Task: estimate the r2SCAN+rVV10 result for Tl3In2O10H5 (space group Pmn2_1).
Answer: mass per unit volume 7.86 g/cc, energy relative to competing phases 9 meV per atom and cohesive energy 3.84 eV atom⁻¹

Q: What does r2SCAN+rVV10 give for the niobium ruthenium tungsten telluride NbRuWTe6 (space group Cm)?
A: The mass per unit volume is 7.92 g/cc, the energy relative to competing phases is 134 meV per atom and the cohesive energy is 4.32 eV atom⁻¹.

Task: estimate the DFT-r2SCAN result for the scandium iridium oxide Sc2IrO5 (space group Cc).
Answer: mass per unit volume 6.54 g/cc, energy relative to competing phases 88 meV per atom, cohesive energy 6.35 eV atom⁻¹ and DOS(E_F) 0.22 per eV per atom

Q: What does DFT-r2SCAN give for intermetallic CoInSn2 (space group Aea2)?
A: The mass per unit volume is 8.11 g/cc, the cohesive energy is 3.35 eV atom⁻¹ and the DOS(E_F) is 0.454 per eV per atom.

Q: What does DFT-r2SCAN give for the aluminum chromium titanium nitride AlCr2TiN4 (space group P4/mmm)?
A: The mass per unit volume is 5.48 g/cc, the energy relative to competing phases is 86 meV per atom, the cohesive energy is 5.54 eV atom⁻¹ and the DOS(E_F) is 0.19 per eV per atom.

Q: What does DFT-r2SCAN give for Co9MnZrTm5Si2 (space group P3m1)?
A: The mass per unit volume is 9.83 g/cc, the energy relative to competing phases is 60 meV per atom and the DOS(E_F) is 0.44 per eV per atom.

Q: What does r2SCAN+rVV10 give for intermetallic RbKAuBi (space group Pbcm)?
A: The mass per unit volume is 6.06 g/cc, the energy relative to competing phases is 0 meV per atom and the cohesive energy is 2.50 eV atom⁻¹.

Task: estimate the r2SCAN+rVV10 result for Zn3AlAs3 (space group Cm) (no spin).
Answer: mass per unit volume 5.14 g/cc and cohesive energy 2.85 eV atom⁻¹

Q: What does DFT-r2SCAN give for ordered Hf0.5Zr0.5Co2Si (space group P4/mmm)?
A: The mass per unit volume is 8.90 g/cc, the energy relative to competing phases is 85 meV per atom, the cohesive energy is 5.59 eV atom⁻¹ and the DOS(E_F) is 0.18 per eV per atom.

Task: estimate the r2SCAN+rVV10 result for BaYCuO3 (space group Pnma).
Answer: mass per unit volume 5.71 g/cc, energy relative to competing phases 91 meV per atom and cohesive energy 5.89 eV atom⁻¹

Q: What does r2SCAN+rVV10 give for the magnesium silicide Mg2Si (space group Fm-3m)?
A: The mass per unit volume is 2.01 g/cc, the energy relative to competing phases is -78 meV per atom and the cohesive energy is 3.02 eV atom⁻¹.
In the lab, it shows a density of 1.94 g/cm³ (fluorite, 293 K).

Q: What does r2SCAN+U give for the iron molybdenum oxide Fe2MoO6 (space group P2/c)?
A: The mass per unit volume is 4.45 g/cc.

Q: What does DFT-r2SCAN give for the silver aluminum tin germanide Ag2AlSn3Ge3 (space group Pmma)?
A: The mass per unit volume is 6.07 g/cc and the DOS(E_F) is 0.14 per eV per atom.

Task: estimate the DFT-r2SCAN result for the cobalt germanide CoGe (space group Pnma).
Answer: mass per unit volume 8.36 g/cc and cohesive energy 4.39 eV atom⁻¹
In experiments on CoGe (Ni3Sn4 type, C2/m), the density is 8.24 g/cm³ (pycnometric).

Q: What does r2SCAN+rVV10 give for SnCdPbCaTe4 (space group Pmmm)?
A: The mass per unit volume is 6.52 g/cc, the cohesive energy is 3.27 eV atom⁻¹ and the DOS(E_F) is 0.086 per eV per atom.

Q: What does DFT-r2SCAN give for the lutetium oxide Lu4O5 (space group C2)?
A: The mass per unit volume is 9.27 g/cc, the energy relative to competing phases is 62 meV per atom and the cohesive energy is 7.01 eV atom⁻¹.

Q: What does DFT-r2SCAN give for the niobium chromium carbide Nb2Cr4C3 (space group P2_1/m)?
A: The mass per unit volume is 6.79 g/cc, the energy relative to competing phases is 66 meV per atom, the cohesive energy is 5.74 eV atom⁻¹ and the DOS(E_F) is 0.25 per eV per atom.

Q: What does DFT-r2SCAN give for intermetallic MnFe4Al3 (space group I4/mmm)?
A: The mass per unit volume is 5.92 g/cc, the energy relative to competing phases is 132 meV per atom, the cohesive energy is 4.20 eV atom⁻¹ and the DOS(E_F) is 0.53 per eV per atom.

Q: What does r2SCAN+rVV10 give for intermetallic Ga3Bi5 (space group C2/m)?
A: The mass per unit volume is 8.87 g/cc, the energy relative to competing phases is 15 meV per atom, the cohesive energy is 2.71 eV atom⁻¹ and the DOS(E_F) is 0.18 per eV per atom.

Task: estimate the r2SCAN+rVV10 result for ordered ThHf0.5Zr1.5Se3S3 (space group P-1).
Answer: mass per unit volume 6.17 g/cc, energy relative to competing phases 114 meV per atom and cohesive energy 5.74 eV atom⁻¹

Task: estimate the DFT-r2SCAN result for K2Zn3Po4 (space group Ibam) (no spin).
Answer: mass per unit volume 5.97 g/cc and cohesive energy 2.26 eV atom⁻¹

Task: estimate the DFT-r2SCAN result for the nickel boride NiB3 (space group C2/m).
Answer: mass per unit volume 4.96 g/cc, energy relative to competing phases 378 meV per atom, cohesive energy 5.55 eV atom⁻¹ and DOS(E_F) 0.29 per eV per atom

Task: estimate the DFT-r2SCAN result for the calcium tantalum tungsten carbide CaTaWC (space group Amm2) (no spin).
Answer: mass per unit volume 8.91 g/cc, cohesive energy 6.60 eV atom⁻¹ and DOS(E_F) 0.628 per eV per atom

Q: What does r2SCAN+rVV10 give for BiMg3As2P (space group Pnma)?
A: The mass per unit volume is 4.41 g/cc, the energy relative to competing phases is 105 meV per atom and the cohesive energy is 3.00 eV atom⁻¹.